DFT results

- initially clean Ge(100)-p(2×2) with buckled dimers after adsorption of 7.8 Cl atoms per nm², reaction 1/2 Cl2(g) → Cl(surface), 1.28 nm² slab cell: RPBE//r²SCAN+rVV10 (remark: r2SCAN+rVV10 missed its lab check on metals; a rebuilt layer, which a real surface needn't reach) mean reaction energy (from zero up to this coverage) -1.50 eV, mean reaction energy (from 6.2 per nm² up to this coverage) -0.56 eV